DFT results

We ran r²SCAN on a free-standing [100] NW (diameter 0.46 nm) of NiAl (space group Pm-3m, #221) (modeled as a periodic Al2Ni2 cell of 4 atoms) (remark: this method missed its lab check on elements' work functions; the relaxation wasn't fully converged; magnetic here, unlike the bulk, perhaps spuriously) and found that its work function is 4.12 eV. We ran rev-vdW-DF2 on CH3O overlayer on Ru(0001) (surface cell area 1.02 nm²) and found that its work function (11.8 per nm²) is 3.48 eV and its mean Bader charge per adsorbate (11.8 per nm²) is -0.50 e.